Computed values

When orthorhombic TlNbB2O6 [Pna21, No. 33] is calculated with HSE06 hybrid DFT, the calculated band gap is 4.80 eV.

We ran r2SCAN+rVV10 on trigonal Li3LaBi2 [P-3m1, No. 164] (remark: without spin-orbit coupling) and found that its calculated band gap is 0.37 eV.